{"compound": "TaSe₂ (tantalum selenide)", "space_group": "R3̄m", "system": "+1.6% biaxial strain in the (0001) plane, other dimensions held", "method": "optB88-vdW", "theoretical band gap [eV]": 0.00, "experimental value": "unstrained TaSe2 (phase not stated): band gap 0 eV (a metal, no gap)"}
{"compound": "Sn₂Ge₂SSe₃", "space_group": "I4/mmm", "system": "at 4 GPa", "method": "r2SCAN meta-GGA", "theoretical band gap [eV]": 0.00}
{"compound": "C16H24Cl2N2O4", "space_group": "P-1", "method": "r²SCAN+D3(BJ)-ATM", "theoretical band gap [eV]": 1.83}
{"compound": "C7H7ClO4", "space_group": "P-1", "method": "rVV10", "theoretical band gap [eV]": 2.58}